First-principles data

Within Boltzmann equation in r2SCAN, Sc2TiO5 (Pnma) is found to have a r2SCAN BTE mode-averaged phonon linewidth normalized by frequency at room temperature of 15.41 %.
Cd5ZnO6 (C2/m) was studied in Boltzmann equation in r2SCAN, where its r2SCAN BTE mode-averaged phonon linewidth normalized by frequency at room temperature equals 9.48 %.
Within Boltzmann equation in r2SCAN, α-pentalithium aluminate (temperature: 300) is found to have a r2SCAN BTE mode-averaged phonon linewidth normalized by frequency at room temperature of 1.88 % and an off-diagonal share of the lattice thermal conductivity at room temperature from r2SCAN Boltzmann transport of 12.31 %.
K2AsS3 (P21/c) (temperature: 300) was studied in Boltzmann equation in r2SCAN, where its r2SCAN BTE mode-averaged phonon linewidth normalized by frequency at room temperature equals 14.29 %.
Within Boltzmann equation in r2SCAN, Tl2Se3 (dithallium triselenide) (Cc) (temperature: 300) is found to have a r2SCAN BTE mode-averaged phonon linewidth normalized by frequency at room temperature of 14.90 %.
tetradymite-type Sb2Te2S was studied in Boltzmann equation in r2SCAN+rVV10, where its r2SCAN BTE mode-averaged phonon linewidth normalized by frequency at room temperature equals 5.06 %.
Within Boltzmann equation in r2SCAN, Y2AuSe (R-3m) (temperature: 300) is found to have a r2SCAN BTE mode-averaged phonon linewidth normalized by frequency at room temperature of 1.70 % and an off-diagonal share of the lattice thermal conductivity at room temperature from r2SCAN Boltzmann transport of 2.00 %.
Within Boltzmann equation in r2SCAN, La3Cu3Sb4 (I-43d) is found to have a r2SCAN BTE mode-averaged phonon linewidth normalized by frequency at room temperature of 1.07 %.
Within Boltzmann equation in r2SCAN, MnCo5Ga4 (P4/mmm) (temperature: 300) is found to have a r2SCAN BTE mode-averaged phonon linewidth normalized by frequency at room temperature of 0.63 % and an off-diagonal share of the lattice thermal conductivity at room temperature from r2SCAN Boltzmann transport of 3.54 %.
Hg3In4S (Cmmm) was studied in Boltzmann equation in r2SCAN+rVV10, where its r2SCAN BTE mode-averaged phonon linewidth normalized by frequency at room temperature equals 12.49 %.
Within Boltzmann equation in r2SCAN, EuAl2S4 (europium thioaluminate) (Fddd) (temperature: 300) is found to have a r2SCAN BTE mode-averaged phonon linewidth normalized by frequency at room temperature of 1.66 % and an off-diagonal share of the lattice thermal conductivity at room temperature from r2SCAN Boltzmann transport of 13.85 %.
Li2Tl2GeTe4 (Fmm2) was studied in Boltzmann equation in r2SCAN+rVV10, where its r2SCAN BTE mode-averaged phonon linewidth normalized by frequency at room temperature equals 8.71 %.
NaGeSbTe3 (P3m1) was studied in Boltzmann equation in r2SCAN, where its r2SCAN BTE mode-averaged phonon linewidth normalized by frequency at room temperature equals 9.13 %.
Within Boltzmann equation in r2SCAN+rVV10, Hg2CdTe3 (Cc) is found to have a r2SCAN BTE mode-averaged phonon linewidth normalized by frequency at room temperature of 6.49 %.
Within Boltzmann equation in r2SCAN, La3In5O12 (Ia-3d) is found to have a r2SCAN BTE mode-averaged phonon linewidth normalized by frequency at room temperature of 2.49 %.
Within Boltzmann equation in r2SCAN+rVV10, Sb2TeSe2 (R-3m) is found to have a r2SCAN BTE mode-averaged phonon linewidth normalized by frequency at room temperature of 24.85 %.